r2SCAN predicts that a neutral missing Sn atom in ordered Sn$_{0.25}$Ge$_{0.375}$Si$_{0.375}$ [#38] (supercell of 32 atoms) has an average nearest-neighbor outward relaxation at the defect site of -0.747 Å and a maximum host-atom displacement of 2.443 Å. PBEsol gives a neutral missing Ga atom (site 1 of 4) in ordered In$_{0.2}$Ga$_{0.8}$P$_{0.4}$Sb$_{0.6}$ [#160] (supercell of 30 atoms) an average nearest-neighbor outward relaxation at the defect site of -0.407 Å and a maximum host-atom displacement of 0.414 Å. PBEsol predicts that a neutral missing Ba atom (12-fold site) in Ba$_3$Tm$_2$O$_5$Cl$_2$ [#139] (supercell of 24 atoms) has an average nearest-neighbor outward relaxation at the defect site of 0.066 Å and a maximum host-atom displacement of 0.100 Å. r2SCAN predicts that a neutral missing O atom (site 1 of 4) in ordered Sn$_{0.75}$Ge$_{0.25}$O$_2$ [#47] (supercell of 24 atoms) has an average nearest-neighbor outward relaxation at the defect site of -0.037 Å and a maximum host-atom displacement of 0.119 Å.